Simulation summary

Formula	Symmetry	System	Method	Result
ordered Hf<sub>0.8</sub>Zr<sub>0.2</sub>C (110) surface	I4/m	10.3 Å slab	HSEsol	calculated band-gap energy 0.0 eV
HfNi4Au	F-43m	Co substituting for Ni, 1 in 16	r2SCAN+rVV10	DOS within ~0.4 eV of E<sub>F</sub> 0.696 states/eV per atom; near-E<sub>F</sub> spin polarization -20.83 %; total spin magnetic moment of the cell 3.31 μB; maximum local spin moment 1.595 μB
TaYO<sub>4</sub> (100) surface	Pmn2<sub>1</sub>	5.3 Å slab	DFT-r2SCAN	CBM depth below vacuum 2.6 eV
AlMn<sub>2</sub>Si (110) surface	P4/mmm	4.1 Å slab	HISS	net magnetic moment μ 1.9 μB/atom